| Formula | Symmetry | Case | Theory | Electron work function [eV] |
|---|---|---|---|---|
| (10-10) trigonal In3AsSb2 surface | P-3m1, #164 | film thickness 7.1 Å | r²SCAN | 4.3 |